DFT results

formula	symmetry	system	method	remark	result
tetragonal W4Sn3MnCu24S32	I-42m, tetragonal	-	HSE06 hybrid DFT	-	computed bandgap energy 0.23 eV
Zr4CuAl	P4/mmm	-	r2SCAN meta-GGA	-	computed bandgap energy 0.00 eV
Cs3GeTe3	C2/c	-	a fit to the RPA's screening (on r²SCAN's bands)	-	reciprocal screening length 1.10 Å⁻¹
orthorhombic ZnZr3N	Cmcm, orthorhombic	(010) face, slab: large	r2SCAN meta-GGA	-	r2SCAN-calculated hydrogen adsorption energy ΔE_H -0.79 eV
cubic Bi3Sr4	I-43d, cubic	(100) face	DFT (PBEsol)	-	surface energy per unit area 0.52 J/m^2
orthorhombic Pt2Ni5	Cmmm, orthorhombic	-	r2SCAN meta-GGA	-	mean atomic volume 12.1 Å^3/atom
orthorhombic TiGd2O5	-	K_{i}	r2SCAN meta-GGA	may include the filling of a band	Eb of one added K atom -1.87 eV; voltage for inserting one potassium atom -1.87 V
tetragonal Al2GeTe	I-42d, tetragonal	Cd_{Al}	the study of a defect (r²SCAN, against HSE06's band edges, with one trapped carrier's self-interaction removed)	-	ΔEf of the defect at midgap under optimal growth conditions for its formation 0.65 eV